- Sc2TaAgC2 (space group P63/mmc, No. 194): DFT-r2SCAN ρ_calc 7.58 g/cc, energy relative to competing phases 4 meV per atom, E_coh 6.33 eV per atom, total DOS at the Fermi energy 0.35 per eV per atom
- CdZn2As2 (space group P42/nmc, No. 137): DFT-r2SCAN cell volume per atom 22.1 Å³/atom
- Cs2Nb3Se6 (space group P63/mcm, No. 193): DFT-r2SCAN bulk elastic modulus 50 GPa
- hexagonal TiB2: revTPSS total magnetic moment per atom 0.00 μB/atom
- Zr2Si3Se (space group Cmcm, No. 63): DFT-r2SCAN total magnetic moment per atom 0.00 μB/atom
- stibnite-type Bi2S3: DD-r²SCANH with spin-orbit coupling theoretical energy band gap 1.48 eV; vs observed: band gap = 1.28 eV
- Ga4Al5Sb9 (space group I-4m2, No. 119): r²SCAN+rVV10 bulk elastic modulus 57 GPa
- CaFeTiSb2(PO4)6 (space group R3, No. 146): r²SCAN+U shear modulus G 48 GPa, Young modulus 116 GPa
- Cu3Sc5In2S10(001) surface (space group P2/m, No. 10): r²SCAN+rVV10 specific surface energy 0.22 J/m^2
- Ba3ZnO4 (space group Pmm2): DFT-r2SCAN bulk elastic modulus 78 GPa
- Li2Ag9Te2 (space group P-4m2, No. 115): DFT-r2SCAN cell volume per atom 20.8 Å³/atom
- ordered CdSe0.75S0.25 (space group Pmn21, No. 31): r²SCAN+rVV10 total magnetic moment per atom 0.00 μB/atom